Calculated properties

When palladium replacing zinc (Pd_{Zn}) in cubic MgZn7Se8 (F-43m, No. 216) (ordered alloy, Wyckoff position 4b, coordinated by 4 Se at an average distance of 2.47 Å) is calculated with r2SCAN with HSE06 band edges, the max. stable charge state q is 1 e and the minimum stable charge q_min is -1 e.
When rhodium replacing lead (Rh_{Pb}) in rhombohedral Pb2ZrTiO6 (lead zirconate titanate 50/50) (R3m, No. 160) (site 3a, first coordination shell 9 × O, average site–O distance 2.77 Å) is calculated with DD-RSH-CAM (remark: a further charge may be stable), the max. stable charge state q is 4 e and the minimum stable charge q_min is -1 e.